Simulation summary

compound	symmetry	case	theory	remark	highest zone-center phonon [cm⁻¹]
MgHg3ZnTe5	R3m, #160	-	PET-OMAD-S (machine-learned potential)	without LO-TO splitting	259
MgPb2HgTe4	P2/m	-	PBEsol	without LO-TO splitting	180
CoNiW2P4	P-3m1, #164	-	SevenNet-l3i5 (machine-learned potential)	without LO-TO splitting	389
NaBSiS4	I-4, #82	-	SevenNet-l3i5 (machine-learned potential)	without LO-TO splitting	607
CdHg2Zn2Se5	I-4m2, #119	-	PET-OMat-S (machine-learned potential)	without LO-TO splitting	201
Sn3NO4F3	R3, #146	at 5 gigapascals	HISS	without LO-TO splitting	1506
NaBiSeTe	R3m, #160	-	PBEsol	without LO-TO splitting	155
ZnIn4N4S	R3m	+2% biaxial strain in the (0001) plane, other dimensions held	PET-OMAD-S (machine-learned potential)	without LO-TO splitting	556
SrLa2S2F4	I4/mmm, #139	+0.5% biaxial strain parallel to (001)	PBEsol	without LO-TO splitting	375
Sc2SnSe	R-3m, #166	lattice fixed to that of Sc2GeSe	MACE-MPA-0 (machine-learned potential)	without LO-TO splitting	238
HfSn2S3Se3	R3, #146	lattice fixed to that of TiSn2S3Se3	rVV10	without LO-TO splitting	309
W2IrNi	Pmm2	+3% uniaxial strain along [100]	PET-OMat-S (machine-learned potential)	without LO-TO splitting	206
LiTiZnGa	Pmmm, #47	-	HSEsol	without LO-TO splitting	406
HfIn2Ga	I-4m2	on the lattice of HfIn2Al	HSE06	without LO-TO splitting	177
full-Heusler VFe2Ga	-	-	PBEsol	without LO-TO splitting	305
Ba2Pb2P2O	I4/mmm, #139	-	PBEsol	without LO-TO splitting	206